Calculated properties

the H-transfer step from adsorbed CHC to the Mo(321) surface, CHC* → C2* + H* was studied in harmonic transition-state theory on RPBE//rev-vdW-DF2, where its log10 of the forward rate constant in s⁻¹ at 200 °C equals 6.1, its log10 of the forward rate constant in s⁻¹ at 300 °C equals 7.3, its log10 of the forward rate constant in s⁻¹ at 400 °C equals 8.2 and its log10 of the reverse rate coefficient in s⁻¹ per surface site at 300 °C, for unit coverages of the reacting species equals 4.1.
the reaction CH2C(CH2)CH2O* → CH2C(CH)CH2O* + H* on Ru(10-15) was studied in harmonic transition-state theory on optB88-vdW//rev-vdW-DF2 (remark: the same calculation in rev-vdW-DF2 missed its lab check on barriers), where its log10 of the forward rate constant in s⁻¹ at 200 °C equals 6.4, its log10 of the forward rate constant in s⁻¹ at 300 °C equals 7.5, its log10 of the forward rate constant in s⁻¹ at 400 °C equals 8.4 and its log10 of the reverse rate coefficient in s⁻¹ per surface site at 300 °C, for unit coverages of the reacting species equals 6.7.
the H-transfer step from adsorbed SiHF to the Ir(211) surface, SiHF* → SiF* + H* was studied in harmonic transition-state theory on optB88-vdW//rev-vdW-DF2 (remark: the same calculation in rev-vdW-DF2 missed its lab check on barriers; the saddle is mainly another motion than the bond's breaking), where its log10 of the forward rate constant in s⁻¹ at 200 °C equals 11.3, its log10 of the forward rate constant in s⁻¹ at 300 °C equals 11.5, its log10 of the forward rate constant in s⁻¹ at 400 °C equals 11.6 and its log10 of the reverse rate coefficient in s⁻¹ per surface site at 300 °C, for unit coverages of the reacting species equals -0.9.